Simulation summary

Q: What does DD-PBE0 on HSE06 geometries give for a pair made of a nitrogen monovacancy and an yttrium-for-aluminum substitution in aluminum nitride (charge -1, spin 1, about Cs symmetry, nucleus: Y with 4 N at 2.20 to 2.89 Å, part of the defect and with the most spin) (remark: the ground state is unsure)?
A: The Voronoi spin population of the atom is 0.489 electrons.

Q: What does PBEsol on HSE06 geometries give for a vacancy of P next to interstitial H in zinc-blende GaP (space group F-43m) (charge -1, spin 1/2, about Cs symmetry, nucleus: P with 4 Ga at 2.35 to 2.39 Å, 2.39 Å from the atom with the most spin, mean of 2 alike)?
A: The Voronoi spin population of the atom is 0.053 electrons.

Task: estimate the HSE06 hybrid DFT result for a pair made of a zirconium-for-hafnium substitution and a titanium-for-hafnium substitution in orthorhombic hafnium dioxide (space group #29) (charge -2, spin 1, about C1 symmetry, nucleus: Zr with 7 O at 2.03 to 2.35 Å, part of the defect, 3.67 Å from the atom with the most spin) (remark: the electron may be partly the host's own).
Answer: Voronoi spin population of the atom 0.011 electrons, s-orbital spin population in the atom's PAW sphere 0.001 electrons and Nd↑ − Nd↓ in the atom's PAW sphere 0.010 electrons

Q: What does r²SCAN on HSE06 geometries give for a pair made of a silicon monovacancy and a sulfur-for-carbon substitution in 4H-silicon carbide (4H polytype, charge 0, spin 1, on the hexagonal site of C and the hexagonal site of Si, about Cs symmetry, nucleus: Si with 4 C at 1.83 to 1.90 Å, 1.83 Å from the atom with the most spin, mean of 2 alike)?
A: The Voronoi spin population of the atom is -0.001 electrons.

Q: What does PBEsol on HSE06 geometries give for Sr on Zr's site next to Ta on Zr's site in monoclinic ZrO2 (space group P21/c) (charge 0, spin 1/2, about C1 symmetry, nucleus: Zr with 7 O at 2.04 to 2.31 Å, 3.91 Å from the atom with the most spin) (remark: this charge is never the stable one)?
A: The Voronoi spin population of the atom is 0.008 electrons.

Q: What does r²SCAN on HSE06 geometries give for a cobalt interstitial in gallium(III) arsenide (charge +1, spin 1, about Td symmetry, nucleus: Ga with 4 As at 2.45 to 2.46 Å, 8.39 Å from the atom with the most spin, mean of 24 alike)?
A: The Voronoi spin population of the atom is 0.001 electrons.

Q: What does HSE06 hybrid DFT give for N on P's site next to interstitial H in zinc-blende InP (space group F-43m) (charge 0, spin 1/2, about C3v symmetry, nucleus: P with 4 In at 2.56 to 2.57 Å, 8.77 Å from the atom with the most spin, mean of 6 alike)?
A: The Voronoi spin population of the atom is 0.002 electrons.

Q: What does PBEsol on HSE06 geometries give for a pair made of a hafnium-for-silicon substitution and an aluminum-for-silicon substitution in β-silicon nitride (charge 0, spin 1/2, about Cs symmetry, nucleus: Si with 4 N at 1.69 to 1.76 Å, 3.63 Å from the atom with the most spin, mean of 2 alike)?
A: The Voronoi spin population of the atom is 0.001 electrons.

Q: What does PBEsol on HSE06 geometries give for Cd on Si's site in zinc-blende SiGe (space group F-43m) (an ordered alloy, charge -1, spin 1/2, about Cs symmetry, nucleus: Ge with 3 Si at 2.37 to 2.38 Å and 1 Cd at 2.63 Å, with the most spin) (remark: sensitive to the k-mesh)?
A: The Voronoi spin population of the atom is 0.189 electrons.

Task: estimate the HSE06 hybrid DFT result for a pair made of a tungsten-for-hafnium substitution and an aluminum-for-zirconium substitution in ordered Hf0.5Zr0.5O2 (space group #7) (polar orthorhombic phase, Hf and Zr in alternate (001) planes, charge 0, spin 1/2, about C1 symmetry, nucleus: Hf with 7 O at 2.03 to 2.35 Å, 3.51 Å from the atom with the most spin).
Answer: Voronoi spin population of the atom 0.003 electrons and Nd↑ − Nd↓ in the atom's PAW sphere 0.002 electrons

Q: What does DD-PBE0 on HSE06 geometries give for N on O's site next to a vacancy of O in hexagonal La2O3 (space group P-3m1) (charge 0, spin 1/2, on the O site with 6 La at a mean 2.73 Å and the O site with 4 La at a mean 2.39 Å, about Cs symmetry, nucleus: La with 6 O at 2.30 to 2.73 Å, with the most spin)?
A: The Voronoi spin population of the atom is 0.133 electrons.

Task: estimate the r²SCAN on HSE06 geometries result for a substitutional copper dopant in germanium (at the measured lattice, charge -2, spin 1/2, about Cs symmetry, nucleus: Ge with 4 Ge at 2.45 to 2.47 Å, 5.95 Å from the atom with the most spin, mean of 2 alike) (remark: probably depends on the cell's size; sensitive to the k-mesh).
Answer: Voronoi spin population of the atom 0.037 electrons

Task: estimate the HSE06 hybrid DFT result for a chromium-for-tin substitution in rutile stannic oxide (space group #136) (charge 0, spin 1, about D2h symmetry, nucleus: Sn with 6 O at 2.05 to 2.11 Å, 3.68 Å from the atom with the most spin, mean of 4 alike).
Answer: Voronoi spin population of the atom 0.002 electrons, s-orbital spin population in the atom's PAW sphere 0.001 electrons and integrated p spin density inside the atomic PAW sphere 0.002 electrons

Task: estimate the DD-PBE0 on HSE06 geometries result for Mo on Ti's site in rutile TiO2 (space group P42/mnm) (charge +1, spin 1/2, about Cs symmetry, nucleus: Mo with 6 O at 1.79 to 2.09 Å, part of the defect and with the most spin) (remark: its structure isn't quite that of the measured centre).
Answer: Voronoi spin population of the atom 0.749 electrons

Q: What does DD-PBE0 on HSE06 geometries give for a pair made of a substitutional tellurium dopant and a substitutional gold dopant in silicon (charge 0, spin 1/2, about Cs symmetry, nucleus: Au with 3 Si at 2.35 to 2.38 Å and 1 Te at 2.75 Å, part of the defect and with the most spin)?
A: The Voronoi spin population of the atom is 0.182 electrons.

Task: estimate the PBEsol on HSE06 geometries result for a nickel-for-yttrium substitution in cubic yttrium(III) oxide (space group #206) (charge -2, spin 1/2, on the Y site with 6 O at a mean 2.28 Å, about C1 symmetry, nucleus: Y with 6 O at 2.21 to 2.35 Å, 3.21 Å from the atom with the most spin).
Answer: Voronoi spin population of the atom -0.008 electrons